When CuCN (R3m) is calculated with TASK, the hole effective mass (harmonic mean over directions) is 2.412 m_e.
We ran HLE16 on half-Heusler TiNiGe (F-43m) (uniaxial strain ∥ [111]: +2.4%) and found that its hole effective mass (harmonic mean over directions) is 1.073 m_e.
We ran mTASK on Li$_2$Lu$_2$Pd$_2$SnSi (R3m) and found that its hole effective mass (harmonic mean over directions) is 0.180 m_e.
When SO$_2$ (Aea2) (pressurized to 0.5 GPa) is calculated with GLLB-SC, the hole effective mass (harmonic mean over directions) is 1.945 m_e.
When CsBiSSe (R3m) (biaxial ε$_∥$ = +0.8%, (0001) plane) is calculated with LDA, the hole effective mass (harmonic mean over directions) is 0.639 m_e, the energy difference ΔE with respect to the unstrained lattice is 0.741 meV/atom and the mean in-plane stress (negative in compression) is 0.514 GPa.
We ran mTASK on C$_6$H$_4$S$_4$ (P2$_1$/c) (pressurized to 6 GPa) and found that its hole effective mass (harmonic mean over directions) is 1.359 m_e.
We ran HSE06 on Li$_3$NbS$_2$Se$_2$ (Cmm2) (biaxial ε$_∥$ = -1.6%, (100) plane) (remark: doubtful) and found that its hole effective mass (harmonic mean over directions) is 1.736 m_e.
When SnPt$_3$S$_8$ (C2/m) (biaxial ε$_∥$ = +2.4%, (100) plane) is calculated with r2SCAN+rVV10, the hole effective mass (harmonic mean over directions) is 0.896 m_e, the energy difference ΔE with respect to the unstrained lattice is 13.71 meV/atom and the mean in-plane stress (negative in compression) is 4.567 GPa.
We ran TASK on CaGeTe$_2$ (P4/mmm) and found that its hole effective mass (harmonic mean over directions) is 0.071 m_e.
We ran PBEsol on ordered Mg$_{0.25}$Cd$_{0.75}$Te (I-42m) (biaxial ε$_∥$ = +1.5%, (110) plane) and found that its hole effective mass (harmonic mean over directions) is 0.211 m_e, its energy difference ΔE with respect to the unstrained lattice is 2.770 meV/atom and its mean in-plane stress (negative in compression) is 0.942 GPa.
When KLaTi$_2$O$_6$ (C2/m) is calculated with PBEsol, the hole effective mass (harmonic mean over directions) is 1.417 m_e.
We ran PBEsol on Al$_6$AsN$_5$ (P31m) (remark: doubtful) and found that its hole effective mass (harmonic mean over directions) is 1.618 m_e.
We ran PBEsol on Mg2Cd4Se2S3Te (Cm) (+1.8% shear strain between [100] and [010]) and found that its hole effective mass (harmonic mean over directions) is 0.372 m_e, its energy difference ΔE with respect to the unstrained lattice is 0.489 meV/atom and its σ$_{shear}$ is 0.328 GPa.
We ran SCAN on ScLuO$_3$ (R-3c) and found that its hole effective mass (harmonic mean over directions) is 0.845 m_e.
When ScTaN2O (P4mm) (at 10 GPa) is calculated with WC (remark: doubtful), the hole effective mass (harmonic mean over directions) is 0.463 m_e.
We ran r2SCAN on SrB$_2$S$_4$ (R-3) (biaxial ε$_∥$ = +3%, (0001) plane) and found that its hole effective mass (harmonic mean over directions) is 1.745 m_e, its energy difference ΔE with respect to the unstrained lattice is 11.82 meV/atom and its mean in-plane stress (negative in compression) is 2.653 GPa.
We ran TASK on Mg2YAsO6 (R3) (remark: doubtful) and found that its hole effective mass (harmonic mean over directions) is 4.629 m_e.
When SeO2Cl2 (Fdd2) (at 2 GPa) is calculated with HSE06+D3 (remark: doubtful), the hole effective mass (harmonic mean over directions) is 3.074 m_e.
We ran r2SCAN+D3(BJ) on C$_2$F$_6$Hg$_2$O$_6$S$_2$ (P-1) (remark: doubtful) and found that its hole effective mass (harmonic mean over directions) is 4.655 m_e.
When Au$_2$Al$_2$S$_3$Te (C2) is calculated with MGGAC, the hole effective mass (harmonic mean over directions) is 0.653 m_e.
When SrBa$_2$Te$_3$ (P-3m1) is calculated with mTASK, the hole effective mass (harmonic mean over directions) is 0.500 m_e.
When KRb3I4 (Cmmm) is calculated with r2SCAN, the hole effective mass (harmonic mean over directions) is 1.185 m_e, the G$_{VRH}$ is 5.75 GPa, the Hill Young's modulus E$_H$ is 14.75 GPa, the isotropic Poisson ratio (VRH) is 0.283 and the polycrystalline longitudinal sound velocity is 2.368 km s⁻¹.
When Fr$_2$AsOF$_5$ (I4mm) (pressurized to 6 GPa) is calculated with r2SCAN, the hole effective mass (harmonic mean over directions) is 1.688 m_e.
When TeSeO$_4$ (Ima2) (biaxial ε$_∥$ = -3%, (100) plane) is calculated with r2SCAN, the hole effective mass (harmonic mean over directions) is 1.417 m_e, the energy difference ΔE with respect to the unstrained lattice is 8.030 meV/atom and the mean in-plane stress (negative in compression) is -2.595 GPa.
When wolframite-type InVO$_4$ (P2/c) is calculated with mBJ, the hole effective mass (harmonic mean over directions) is 1.602 m_e.
When ZrGeO$_4$ (P4/nbm) ((001) biaxial strain, ε$_∥$ = +2%, ε$_⊥$ = 0) is calculated with r2SCAN (remark: doubtful), the hole effective mass (harmonic mean over directions) is 2.223 m_e.
When Pb$_2$Ti$_4$O$_9$F$_2$ (C2/m) (biaxial ε$_∥$ = -1%, (010) plane) is calculated with PBEsol, the hole effective mass (harmonic mean over directions) is 1.794 m_e, the energy difference ΔE with respect to the unstrained lattice is 1.886 meV/atom and the mean in-plane stress (negative in compression) is -1.846 GPa.
We ran SCAN+rVV10 on NaAlSe$_2$ (I-42d) (uniaxial strain ∥ [110]: -0.8%) and found that its hole effective mass (harmonic mean over directions) is 0.639 m_e.
We ran PBEsol on NaTaO3 (Fd-3m) and found that its hole effective mass (harmonic mean over directions) is 1.254 m_e.
We ran r2SCAN on LaYIn$_2$O$_6$ (P4/mmm) (remark: doubtful) and found that its hole effective mass (harmonic mean over directions) is 0.652 m_e.
We ran PBEsol on PbZrO$_3$ (R-3) (uniaxial strain ∥ [0001]: +0.5%) (remark: doubtful: it relaxed to a cell whose proportions differ from the given one's by over 8%) and found that its hole effective mass (harmonic mean over directions) is 1.156 m_e, its energy difference ΔE with respect to the unstrained lattice is -0.028 meV/atom and its longitudinal stress in uniaxial tension (+) or compression (−) is 0.053 GPa.
We ran r2SCAN on Cs2Rb2Mg4Sb3As (I4mm) (on the lattice of Cs2K2Mg4Sb3As) and found that its hole effective mass (harmonic mean over directions) is 0.557 m_e, its G$_{VRH}$ is 13.10 GPa, its Hill Young's modulus E$_H$ is 32.96 GPa, its elastic modulus C$_{11}$ is 55.82 GPa and its elastic modulus C$_{12}$ is 7.50 GPa.